HSE06 hybrid DFT run on O interstitial at the a-SiO₂/a-InGaZnO₄ interface, structural model 2, at a depth of 1.1 Å in amorphous InGaZnO₄ from interface 2, first shell of 2 In + 1 Zn for defect charge +2 and 2 In + 1 Zn for -2 (remark: one site in one model; the defect moves or rebonds away from this site) finished: net spin moment (charge state 0) = 0.00 μB, length of the O atom's shortest bond, to Zn (charge state 0) = 1.97 Å, intrinsic atomic orbital (IAO) charge of the O atom (charge state 0) = -0.97 e
HSE06 hybrid DFT run on C dangling bond (backed by three Si, a C adatom over a second-layer C) near the interface of SiO2 on the polar faces of 4H-SiC, 0.4 Å from interface 1 on the amorphous SiO₂ side, Si-face (0001) 4H-SiC/SiO₂ interface (remark: one site in one model) finished: net spin moment (charge state +1) = 0.00 μB, length of the C atom's shortest bond, to C (charge state +1) = 1.674 Å, intrinsic atomic orbital (IAO) charge of the C atom (charge state +1) = -0.64 e